First-principles data

- BaN2Si (Cmce, orthorhombic): r2SCAN+rVV10 bulk elastic modulus 109 GPa
- Li4Mo3O8 (C2, monoclinic): r2SCAN+U bulk elastic modulus 76 GPa
- lautite (CuAsS) (Pnma): r2SCAN bulk elastic modulus 76 GPa
- Ge4Ni4Sc3 (Immm, orthorhombic): r2SCAN bulk elastic modulus 140 GPa